When Sc4TeS (space group Imma) is calculated with LDA (remark: doubtful: it includes the strain energy of another functional's geometry), the energy of mixing from Sc2S and Sc2Te in the P4/nmm structure is 108.8 meV/atom.